Calculations on SnMgF$_4$ (C2/c) with the Bethe-Salpeter equation (on r2SCAN's bands) yield a BSE binding energy of the lowest singlet exciton of 1.091 eV, an energy separation from S$_1$ to the first bright excitonic state of 0.000 meV, a total oscillator strength of the lowest bright exciton of 5.31 per nm³, a f$_{osc}$ (first bright exciton, optimal polarization) of 15.9 per nm³ and a singlet–triplet energy gap ΔE$_{ST}$ of 750.0 meV.